First-principles data

Ge-I, Bi$_\text{Ge}$–C$_\text{Ge}$ complex, at the measured lattice, charge 0, spin 1/2, about C3v symmetry, nucleus: Ge with 4 Ge at 2.45 to 2.46 Å, 5.88 Å from the atom with the most spin, mean of 3 alike by HSE06 => spin density integrated over the atom's Voronoi cell 0.009 electrons, l = 0 projected spin population in the atom's PAW sphere 0.002 electrons, PAW-sphere p spin population of the atom 0.004 electrons
corundum (Al$_{2}$O$_{3}$), C$_\text{Al}$–La$_\text{Al}$ complex, charge 0, spin 1/2, about C1 symmetry, nucleus: La with 10 O at 2.11 to 2.97 Å, part of the defect, 3.17 Å from the atom with the most spin by r2SCAN on HSE06 geometries => spin density integrated over the atom's Voronoi cell 0.005 electrons
4H-SiC in P63mc, B on Si's site next to F on C's site, 4H polytype, charge +1, spin 1/2, on the hexagonal site of Si and the quasi-cubic site of C, about C1 symmetry, nucleus: F with 2 Si at 1.83 to 1.85 Å, part of the defect, 2.57 Å from the atom with the most spin by HSE06 (remark: this charge is never the stable one) => spin density integrated over the atom's Voronoi cell 0.107 electrons, l = 0 projected spin population in the atom's PAW sphere 0.014 electrons, PAW-sphere p spin population of the atom 0.018 electrons
β-Si$_{3}$N$_{4}$ in No. 176, C$_\text{Si}$–Ge$_\text{Si}$ complex, charge -1, spin 1/2, about C1 symmetry, nucleus: Si with 4 N at 1.72 to 1.75 Å, 2.75 Å from the atom with the most spin by r2SCAN on HSE06 geometries => spin density integrated over the atom's Voronoi cell 0.012 electrons
cubic Y$_{2}$O$_{3}$ in No. 206, Sc$_\text{Y}$ center, charge +1, spin 1/2, on the Y site with 6 O at a mean 2.28 Å, about C1 symmetry, nucleus: Sc with 6 O at 2.07 to 2.29 Å, part of the defect, 2.29 Å from the atom with the most spin by DD-PBE0 on HSE06 geometries => spin density integrated over the atom's Voronoi cell -0.011 electrons
diamond cubic Si, Sn$_\text{Si}$–Ni$_\text{i}$ complex, charge +1, spin 1/2, about Cs symmetry, nucleus: Sn with 4 Si at 2.51 to 2.66 Å and 1 Ni at 2.52 Å, part of the defect, 2.52 Å from the atom with the most spin by r2SCAN on HSE06 geometries (remark: sensitive to the k-mesh) => spin density integrated over the atom's Voronoi cell 0.077 electrons
cubic In$_{2}$O$_{3}$, Si$_\text{In}$–Zn$_\text{In}$ complex, charge +1, spin 1/2, on the In site with 6 O at a mean 2.19 Å and the In site with 6 O at a mean 2.19 Å, about C1 symmetry, nucleus: Si with 4 O at 1.65 to 1.68 Å, part of the defect, 2.63 Å from the atom with the most spin by r2SCAN on HSE06 geometries (remark: a lower, rearranged state exists) => spin density integrated over the atom's Voronoi cell -0.009 electrons
m-ZrO$_{2}$, C$_\text{O}$–C$_\text{O}$ complex, charge -1, spin 1/2, on the O site with 4 Zr at a mean 2.21 Å and the O site with 3 Zr at a mean 2.09 Å, about C1 symmetry, nucleus: C with 1 C at 1.44 Å and 4 Zr at 2.14 to 2.41 Å, part of the defect, 1.44 Å from the atom with the most spin by r2SCAN on HSE06 geometries (remark: this charge is never the stable one) => spin density integrated over the atom's Voronoi cell 0.182 electrons
hexagonal La$_{2}$O$_{3}$ in No. 164, Y$_\text{La}$–Zr$_\text{La}$ complex, charge 0, spin 1/2, about Cs symmetry, nucleus: La with 7 O at 2.39 to 2.79 Å, 3.5 Å from the atom with the most spin, mean of 2 alike by r2SCAN on HSE06 geometries (remark: this charge is never the stable one) => spin density integrated over the atom's Voronoi cell 0.071 electrons
C in No. 227, Mo$_\text{C}$ center, charge -1, spin 1/2, about D2d symmetry, nucleus: Mo with 12 C at 1.86 to 2.59 Å, part of the defect and with the most spin by HSE06 => spin density integrated over the atom's Voronoi cell 0.718 electrons, l = 0 projected spin population in the atom's PAW sphere 0.005 electrons, PAW-sphere p spin population of the atom -0.004 electrons, d contribution to the site's PAW-sphere spin magnetisation 0.664 electrons
quartz (SiO$_{2}$) in No. 154, Ga$_\text{Si}$–Zr$_\text{Si}$ complex, charge 0, spin 1/2, about C1 symmetry, nucleus: Si with 4 O at 1.60 to 1.62 Å, 3.46 Å from the atom with the most spin by DD-PBE0 on HSE06 geometries (remark: HSE06, which gave the structure, may spread the hole too far) => spin density integrated over the atom's Voronoi cell 0.000 electrons
m-HfO$_{2}$, Ca$_\text{Hf}$–Si$_\text{Hf}$ complex, charge -1, spin 1/2, about C1 symmetry, nucleus: Hf with 7 O at 2.05 to 2.23 Å, 3.1 Å from the atom with the most spin by PBEsol on HSE06 geometries (remark: this charge is never the stable one) => spin density integrated over the atom's Voronoi cell -0.003 electrons
HfZrO4 in Pc, Si on Hf's site next to Si on Hf's site, polar orthorhombic phase, Hf and Zr in alternate (001) planes, charge -1, spin 1/2, about C1 symmetry, nucleus: Si with 5 O at 1.71 to 1.83 Å, part of the defect, 6.45 Å from the atom with the most spin by DD-PBE0 on HSE06 geometries (remark: this charge is never the stable one) => spin density integrated over the atom's Voronoi cell 0.000 electrons
MgO in Fm-3m, B on Mg's site next to Sc on Mg's site, charge -1, spin 1/2, about Cs symmetry, nucleus: Sc with 6 O at 2.05 to 2.41 Å and 1 B at 2.38 Å, part of the defect, 2.38 Å from the atom with the most spin by HSE06 => spin density integrated over the atom's Voronoi cell 0.127 electrons, l = 0 projected spin population in the atom's PAW sphere 0.002 electrons, PAW-sphere p spin population of the atom 0.005 electrons, d contribution to the site's PAW-sphere spin magnetisation 0.122 electrons
sinoite (Si$_{2}$N$_{2}$O), N$_\text{O}$–N$_\text{O}$ complex, charge +1, spin 1/2, about Cs symmetry, nucleus: Si with 4 N at 1.69 to 1.84 Å, 1.84 Å from the atom with the most spin, mean of 2 alike by r2SCAN on HSE06 geometries => spin density integrated over the atom's Voronoi cell 0.004 electrons
wurtzite AlN in P63mc, Be on Al's site next to Y on Al's site, charge 0, spin 1/2, about C1 symmetry, nucleus: Y with 5 N at 2.13 to 2.87 Å, part of the defect, 2.19 Å from the atom with the most spin by HSE06 => spin density integrated over the atom's Voronoi cell 0.056 electrons, l = 0 projected spin population in the atom's PAW sphere 0.006 electrons, PAW-sphere p spin population of the atom 0.060 electrons, d contribution to the site's PAW-sphere spin magnetisation 0.066 electrons, f-orbital spin population in the atom's PAW sphere 0.008 electrons